Calculated properties

α-Ti in P63/mmc, Si on Ti's site next to a vacancy of Ti, in the lowest form on its migration path; RPBE (remark: a rival form or path lies close; the same calculation in PBEsol missed its lab check); defect relaxation volume: -14.1 Å³
V_O with 2 added H near the a-Al<sub>2</sub>O<sub>3</sub>/a-InGaZn<sub>4</sub>O<sub>7</sub> interface, at a depth of 0.2 Å in amorphous InGaZn<sub>4</sub>O<sub>7</sub> from interface 2; DFT (r2SCAN) (remark: one site in one model; a lower structure may be missing; includes a wider rearrangement of the stack; not checked against measurements); total detachment energy of 2 H to free atoms at unchanged charge state +2: 6.02 eV; E<sub>bind</sub>(2 H) referenced to free atoms, positive for binding, at E<sub>F</sub> = E<sub>C</sub> of a-InGaZn<sub>4</sub>O<sub>7</sub>: 6.02 eV
V_O filled by two H in amorphous In-Ga-Zn-O, In:Ga:Zn = 3:1:2, site mean; DD-PBE0 + transition-state theory with r2SCAN prefactors (remark: a learned potential made the glass; not checked against measurements; in r2SCAN it would probably ionise first at some sites); log₁₀ Γ (Γ in s⁻¹), minimum-barrier H hop between metal sites, charge 0, T = 100 °C: 2.7; log₁₀ Γ (Γ in s⁻¹), minimum-barrier H hop between metal sites, charge 0, T = 250 °C: 5.5; log₁₀ Γ (Γ in s⁻¹), minimum-barrier H hop between metal sites, charge 0, T = 400 °C: 7.1
an isolated pair of neutral Mn and Ir atoms, lowest electronic state found, head-on collision, by centre-of-mass energy; scalar-relativistic MP2 (remark: not checked against measurements; lacks spin-orbit coupling, which matters here; far from CCSD(T), as second order isn't enough); distance of closest approach at 3 eV: 1.588 Å; distance of closest approach at 10 eV: 1.448 Å